First-principles data

According to hybrid DFT (HSE06), an As dangling bond (backed by two Ga) with S in place of the As near the interface of Al2O3 on As-terminated GaAs(001) (0.7 Å into the GaAs from interface 1, the upper As-terminated (001) face of GaAs against Al2O3) (remark: one site in one model; shallow levels aren't counted) has an equilibrium defect charge state across the full band gap of GaAs of 0.00 e.